Simulation summary

* 0.50 ML O/Mo(110) in the (2×1) phase (3-fold hollow sites), reaction Ru(tmm)(CO)3 → Ru(tmm)(CO)2* + CO* (Ru(tmm)(CO)3 = tricarbonyl(trimethylenemethane)ruthenium), 1.12 nm² of surface per supercell: r2SCAN+rVV10 (remark: this method missed its lab check on barriers; a lower, reacted state exists) activation barrier from the adsorbed state 0.55 eV
* bare TiN(100), reaction [C8H17S]* + Mo(CO)6 → [C8H17S]Mo(CO)5* + CO at a full inhibitor layer of 1-octanethiol (bound by OctSH → C8H17S* + ½ H2; 5.6 per nm²), less one molecule per cell,, 1.78 nm² cell: optB88-vdW//r2SCAN+rVV10 (remark: not checked against measurements; from a constrained structure, not a true saddle; its electronic state is in doubt; the reference layer relaxed to a lower form) activation barrier from the adsorbed state 3.36 eV
* bare W(110), reaction [C6H6N]* + WF6 → F* + [C6H6N]WF5* at a full inhibitor layer of aniline (bound by aniline → C6H6N* + ½ H2; 2.7 per nm²), 1.48 nm² cell: r2SCAN+rVV10 (remark: not checked against measurements; from a constrained structure, not a true saddle; the adsorbed precursor is ionized, so this holds only at about one per cell) activation barrier from the adsorbed state 1.21 eV
* Si(100)-(2×1), with one H on each dimer atom, carrying the product of Si-H* + MoO2Cl2 → Si-MoO2Cl* + HCl (with one of its O inserted into a bond of the surface), reaction MoOCl(μ-O)* + H2 → MoHCl(OH)(μ-O)*, 1.18 nm² of surface per supercell: optB88-vdW//r2SCAN+rVV10 (remark: not checked against measurements; a barrierless path may exist; a spin crossing wasn't calculated; its electronic state is in doubt; the path was followed in a higher electronic state; the precursor's own reaction is doubtful) activation barrier from the adsorbed state 1.23 eV, largest Ea from a path minimum 1.88 eV
* bare amorphous HfO2, reaction Ru(dmbd)(CO)3 → RuC9H10O3* (in which its C bonds to the surface's O; Ru(dmbd)(CO)3 = tricarbonyl(2,3-dimethylbutadiene)ruthenium), 1.19 nm² cell: rev-vdW-DF2//r2SCAN+rVV10 (remark: r2SCAN+rVV10 missed its lab check on barriers; one patch of a glass that a learned potential made) activation barrier from the adsorbed state 0.57 eV, ETS − E(separated reactants) -0.46 eV
* clean (111) surface of copper, reaction Mo(C6H6)2 → Mo(C6H6)* + C6H6*, 0.88 nm² of surface per supercell: RPBE//r2SCAN+rVV10 (remark: r2SCAN+rVV10 missed its lab check on barriers; a lower path may exist; crowded by its periodic images) activation barrier from the adsorbed state 3.07 eV
* bare (100) face of TiC, reaction Hf(NMe2)4 → Hf(NMe2)3* + NMe2* (Hf(NMe2)4 = tetrakis(dimethylamido)hafnium), 1.21 nm² of surface per supercell: rev-vdW-DF2//r2SCAN+rVV10 (remark: r2SCAN+rVV10 missed its lab check on barriers; crowded by its periodic images) activation barrier from the adsorbed state 1.04 eV, ETS − E(separated reactants) -1.27 eV
* clean (0001) surface of ruthenium, reaction [C6H8]H* + RuO4 → [C6H8]ORuO2(OH)* at a full inhibitor layer of 1-hexyne (bound by BuCCH → C6H9* + ½ H2; 6.3 per nm²), 1.57 nm² of surface per supercell: r2SCAN+rVV10 (remark: not checked against measurements; an unconfirmed saddle; the adsorbed precursor is ionized, so this holds only at about one per cell) activation barrier from the adsorbed state 1.30 eV
* amorphous Si3N4 film surface with NH2 and NH site densities of 4.3 and 4.3 nm⁻², respectively, reaction N-H* + HfCp(NMe2)3 → N-Hf(NMe2)3* + CpH (HfCp(NMe2)3 = (cyclopentadienyl)tris(dimethylamido)hafnium), 1.16 nm² of surface per supercell: HSE06-D3(BJ)//r2SCAN+rVV10 (remark: r2SCAN+rVV10 missed its lab check on barriers; a lower, reacted state exists; crowded by its periodic images; its edge-sharing tetrahedra may be unusually reactive; one patch of a glass that a learned potential made; the slab has a lower form) activation barrier from the adsorbed state 1.27 eV
* clean (111) surface of platinum, reaction C2H3O2* → CH3* + CO2 at a full inhibitor layer of acetic acid (bound by AcOH → C2H3O2* + ½ H2; 7.2 per nm²), 1.67 nm² of surface per supercell: rev-vdW-DF2//r2SCAN+rVV10 (remark: r2SCAN+rVV10 missed its lab check on layers' densities and losses; a higher saddle may lie on the way) activation energy 2.45 eV
* bare TiSi2(001) in the C54 phase, reaction C4H9S* → C4H9* + S* at a full inhibitor layer of butanethiol (bound by BuSH → C4H9S* + H*; 5.1 per nm²), 1.57 nm² of surface per supercell: rev-vdW-DF2//r2SCAN+rVV10 (remark: r2SCAN+rVV10 missed its lab check on layers' densities and losses; the slab has a lower form) activation energy 1.00 eV
* α-cristobalite SiO2(101) with 4.9 single silanols per nm², reaction Ru(tmm)(CO)3 → Ru(tmm)(CO)2* + CO (Ru(tmm)(CO)3 = tricarbonyl(trimethylenemethane)ruthenium), 1.63 nm² cell: HSE06-D3(BJ)//r2SCAN+rVV10 (remark: r2SCAN+rVV10 missed its lab check on barriers; a lower path may exist) activation barrier from the adsorbed state 1.74 eV, ETS − E(separated reactants) 1.08 eV
* 2×1 reconstruction of the Si0.5Ge0.5 (100) surface terminated with one hydrogen per dimerized atom, reaction Si-H* + GeCl4 → Si-GeCl3* + HCl, 1.22 nm² of surface per supercell: optB88-vdW//r2SCAN+rVV10 (remark: r2SCAN+rVV10 missed its lab check on barriers; one random arrangement of the alloy; other bonds change too) activation barrier from the adsorbed state 1.45 eV, ETS − E(separated reactants) 0.98 eV
* bare cubic TaN(100), distorted, reaction Mo(PhEt)2 → C16H19Mo* + H* (by C-H scission, on the surface's metal atoms; Mo(PhEt)2 = bis(ethylbenzene)molybdenum), 1.54 nm² cell: optB88-vdW//r2SCAN+rVV10 (remark: r2SCAN+rVV10 missed its lab check on barriers; a higher saddle may lie on the way; a structure isn't fully relaxed; its electronic state is in doubt; the adsorbed molecule has a nearly broken bond; the ideal slab's distortion is peculiar to this cell) activation barrier from the adsorbed state 0.57 eV
* GaN(0001), with OH on three in four of the top Ga atoms and H2O on the rest, reaction MoCl5 → MoCl5* (in which the surface's O-H bond parts), 1.05 nm² cell: rev-vdW-DF2//r2SCAN+rVV10 (remark: r2SCAN+rVV10 missed its lab check on barriers; a lower, reacted state exists; from a constrained structure, not a true saddle; includes a surface proton's move; the polar slab has an unscreened field; the slab has a lower form) activation barrier from the adsorbed state 1.30 eV
* disordered RuO2 layer on Ru(0001), with 3.8 OH per nm² (a model of ruthenium's native oxide), reaction O-H* + Ta(NMe2)5 → O-Ta(NMe2)4* + HNMe2 (Ta(NMe2)5 = pentakis(dimethylamido)tantalum), 1.57 nm² of surface per supercell: optB88-vdW//r2SCAN+rVV10 (remark: r2SCAN+rVV10 missed its lab check on barriers; a structure isn't fully relaxed; its electronic state is in doubt; one patch of a glass that a learned potential made) activation barrier from the adsorbed state 0.05 eV, ETS − E(separated reactants) -2.42 eV
* amorphous Al2O3 film surface with an areal OH density of 7.2/nm², reaction C4H11O3Si* + H2 → Si(nBu)(OH)3 + H* at a full inhibitor layer of butyltrihydroxysilane (bound by Si(nBu)(OH)3 + OH* → SiC4H11O3* + H2O; 3.6 per nm²), 1.11 nm² of surface per supercell: HSE06-D3(BJ)//r2SCAN+rVV10 (remark: r2SCAN+rVV10 missed its lab check on layers' densities and losses; one patch of a glass that a learned potential made; the slab has a lower form) activation barrier from the adsorbed state 2.18 eV, ETS − E(separated reactants) 2.16 eV, reaction energy from the separated reactants to the adsorbed products 1.60 eV, ΔE_rxn (separated reactants → separated products) 2.89 eV, product desorption energy 1.29 eV